Calculations on conduction electrons in vacancy-ordered double perovskite potassium bromoplatinate with HSE06+SOC yield a thermoelectric power at 300 K and a carrier density of 1e+18 cm⁻³ of -482 μV/K, a thermoelectric power at 300 K and a carrier density of 1e+19 cm⁻³ of -287 μV/K, a thermoelectric power at 300 K and a carrier density of 1e+20 cm⁻³ of -116 μV/K and a thermoelectric power at 300 K and a carrier density of 1e+21 cm⁻³ of -29 μV/K.
With r²SCAN+rVV10, we obtain for AuTa2F12 [P-1] an average on-site harmonic force constant for gold of 230 N/m, an average on-site harmonic force constant for tantalum of 737 N/m and an average on-site harmonic force constant for fluorine of 164 N/m.
With r²SCAN+rVV10 and r²SCAN, we obtain for RhSeF [P3m1] an elastic stiffness constant C$_{11}$ of 169 GPa, an elastic stiffness constant C$_{12}$ of 56.8 GPa, an elastic stiffness constant C$_{13}$ of 33.1 GPa, an elastic stiffness constant C$_{33}$ of 50.5 GPa, an elastic stiffness constant C$_{44}$ of 22.6 GPa and an elastic stiffness constant C$_{14}$ of -14.6 GPa.
With r²SCAN, we obtain for ZnTiF6 [R-3] a vibrational contribution to the free energy at 50 K of 54 meV atom⁻¹, a vibrational contribution to the free energy at 100 K of 52 meV atom⁻¹, a vibrational contribution to the free energy at 200 K of 40 meV atom⁻¹, a vibrational contribution to the free energy at 298 K of 19 meV atom⁻¹, a vibrational contribution to the free energy at 600 K of -82 meV atom⁻¹ and a vibrational contribution to the free energy at 1000 K of -273 meV atom⁻¹.
Calculations on SrTb$_{2}$O$_{4}$ [Pnma] with r²SCAN yield a formation energy per atom of -3.62 eV/atom.
Calculations on holes in AgBiP2S6 [P-1] with r²SCAN+SOC (remark: The undoped crystal's own electrons and holes change the coefficient by 10 μV/K or more up to 10¹⁸ per cm³ at 900 K, and the second set's often at heavier doping and lower temperature too. Those values hang on the gap, and on giving electrons and holes the same relaxation time. r2SCAN usually makes a gap too narrow. HSE06 gives these bands a gap of 1.56 eV) yield a thermoelectric power at 600 K and a carrier density of 1e+18 cm⁻³ of 678 μV/K, a thermoelectric power at 600 K and a carrier density of 1e+19 cm⁻³ of 480 μV/K, a thermoelectric power at 600 K and a carrier density of 1e+20 cm⁻³ of 282 μV/K and a thermoelectric power at 600 K and a carrier density of 1e+21 cm⁻³ of 88 μV/K.
With r²SCAN, we obtain for KBiO$_{2}$ [C2/c] (300 K) a median group speed of heat-carrying modes in the direction of best heat conduction of 1.6 km/s and a median lifetime of heat-carrying phonons along the direction of highest thermal conductivity of 16 ps.
With r²SCAN+SOC, we obtain for Cs$_{2}$PSe$_{5}$ [P-1] a largest principal value of the undoped σ/τ tensor at 900 K of 0.00031 ×10¹⁸ per Ω m s, a second-largest principal value of intrinsic σ/τ at 900 K of 0.00014 ×10¹⁸ per Ω m s and a smallest principal value of intrinsic σ/τ at 900 K of 5.9e-05 ×10¹⁸ per Ω m s.